Calculated properties

Crystal, Space group, System, Theory, Remark, Result
WO⁻ + NH2 dissociation channel of gas-phase WO(NH2)⁻, -, -, ωB97M-V//ωB97X-D3(BJ), not checked against measurements; a ground state's spin is unsure, D(0 K) 4.20 eV
nitrogen substituting for oxygen in amorphous indium gallium zinc oxide (In:Ga:Zn = 4:2:3), -, "EF at the CB minimum, chemical potentials set to half the N2 and O2 energies, oxygen site previously 1.85 Å from Ga, 1.87 Å from Zn and 2.14 Å from In", DFT (r2SCAN), "a learned potential made the glass; not checked against measurements, and a related check on crystals missed; a single hole may be bound too weakly; one site in one model", formation energy in charge state 0 4.54 eV
Al2Au, No. 225, "gold atoms randomly occupying aluminum lattice sites, 5.8 defects per 100 lattice sites, i.e. 9% of the Al sublattice", DFT (PBEsol), -, "RMS atomic displacement from lattice sites 0.13 Å; largest principal strain against the perfect crystal at equal volume (in any cell, uncertain by up to 2 points) 0.8 %"
the reaction HCl* → Cl* + H* on W(110), -, -, optB88-vdW//rev-vdW-DF2, the same calculation in rev-vdW-DF2 missed its lab check; the saddle is mainly another motion than the bond's breaking, forward activation barrier from the adsorbed reactant 0.01 eV; transition-state energy referenced to the vapour-phase reactant -0.34 eV